First-principles data

1. BeCaHP (space group P3m1, No. 156): DFT (r2SCAN) density ρ 2.49 g/cm3, energy relative to the most stable decomposition products -94 meV atom⁻¹, E$_{coh}$ 3.79 eV per atom
2. barium magnesium silicide BaMgSi (space group P6$_3$/mmc, No. 194): DFT (r2SCAN) density ρ 3.44 g/cm3, energy relative to the most stable decomposition products 93 meV atom⁻¹, E$_{coh}$ 3.19 eV per atom [expt.: BaMgSi (anti-PbFCl type, P4/nmm): density 3.81 g/cm³ (directly measured density)]
3. O$_4$Rb$_2$SiZn (space group Pc, No. 7): DFT-PBE density ρ 4.20 g/cm3, energy relative to the most stable decomposition products -1 meV atom⁻¹, E$_{coh}$ 4.53 eV per atom
4. rubidium silver antimonide Rb$_2$AgSb (space group Cmcm, No. 63): DFT (r2SCAN) density ρ 4.37 g/cm3, energy relative to the most stable decomposition products -25 meV atom⁻¹, E$_{coh}$ 2.21 eV per atom
5. La4O4Se3 (space group P-1): r²SCAN+rVV10 density ρ 6.16 g/cm3, energy relative to the most stable decomposition products 9 meV atom⁻¹, E$_{coh}$ 6.46 eV per atom [expt.: La4O4Se3 (Amm2): density 6.18 g/cm³ (X-ray density)]
6. silver tungsten oxide Ag$_2$WO$_4$ (space group Fddd, No. 70): r²SCAN+rVV10 density ρ 7.30 g/cm3, energy relative to the most stable decomposition products 56 meV atom⁻¹, E$_{coh}$ 5.11 eV per atom [expt.: Ag2WO4 (high-temperature, Pnn2): density 7.88 g/cm³]
7. intermetallic Pa$_3$Fe$_2$ (space group R$\bar{3}$, No. 148): DFT (r2SCAN) density ρ 14.12 g/cm3, E$_{coh}$ 5.64 eV per atom, total density of states (TDOS) at E$_F$ 1.122 per eV per atom
8. sodium silver zirconium fluoride NaAgZr$_2$F$_{11}$ (space group P$\bar{1}$, No. 2): DFT-PBE density ρ 3.62 g/cm3, energy relative to the most stable decomposition products -9 meV atom⁻¹, E$_{coh}$ 5.02 eV per atom